Simulation summary

LiAl2SbO6 (R3) | HSE06 | computed Eg (direct): 5.11 eV
LiTlCu2S2 (P4/nmm) | HSE06 | computed Eg (direct): 1.41 eV
Ba2TiO3(TeO3) (R3m) | r2SCANh | computed Eg (direct): 3.79 eV | crystallographic density Dx: 6.01 g/cm3 | energy relative to competing phases: 110 meV atom⁻¹
Ba2LuTaO6 (Fm-3m) | r2SCANh | computed Eg (direct): 4.90 eV | crystallographic density Dx: 8.22 g/cm3 | energy relative to competing phases: -105 meV atom⁻¹
BaPtH6 (R-3m) | r2SCAN | computed Eg (direct): 3.19 eV
SrTaO2N (Pmc21) | r2SCANh | computed Eg (direct): 2.39 eV | bandgap calculated with spin–orbit coupling (SOC): 2.26 eV | crystallographic density Dx: 7.97 g/cm3 | energy relative to competing phases: -38 meV atom⁻¹ [experiment: SrTaO2N (I4/mcm): optical gap = 2.1 eV (powder, diffuse reflectance onset); SrTaO2N (perovskite, I4/mcm): optical gap = 2.1 eV (powder, 298 K, diffuse reflectance onset)]
Cs3SeS2 (P31m) | HSE06 | computed Eg (direct): 2.41 eV
LaInSe2 (Fm-3m) | HSEsol | computed Eg (direct): 1.04 eV | crystallographic density Dx: 6.82 g/cm3 | energy relative to competing phases: 235 meV atom⁻¹